DFT results

1. Sc2Rh5B2Si (P4/mbm), substitutional Bi on the Si site, 1 in 4: DFT-PBEsol substitution energy 2.4 eV
2. Au3Cd5 (C2/c), substitutional Sn on the Cd site (6-fold site), 1 in 20: r²SCAN+SOC (remark: doubtful: it includes the strain energy of another functional's geometry) substitution energy 0.7 eV
3. Ta3CrC4 (P4/mmm), substitutional Mo on the Cr site, 1 in 4: SevenNet-l3i5 (machine-learned potential) substitution energy -0.8 eV
4. HfSb2 (hafnium diantimonide) (I4/mcm), substitutional Ta on the Hf site, 1 in 8: GAM (remark: doubtful: it includes the strain energy of another functional's geometry) substitution energy 0.9 eV
5. RbAcIn2Br6 (R3), substitutional Hg on the In site (site 1 of 2), 1 in 6: DFT-PBEsol substitution energy 1.3 eV
6. HfPt2S3Se3, substitutional Te on the S site (site 2 of 3) in a sheet, 1 in 9: PET-OMat-S (machine-learned potential) substitution energy -0.1 eV
7. Pd6BBi2 (Fm-3m), substitutional Ge on the Bi site, 1 in 8: DFT-r2SCAN (remark: doubtful) substitution energy 0.2 eV
8. SrBiO3 (C2/c), substitutional Sn on the Bi site (site 2 of 2), 1 in 8: rev-vdW-DF2 (remark: doubtful: it includes the strain energy of another functional's geometry) substitution energy -0.9 eV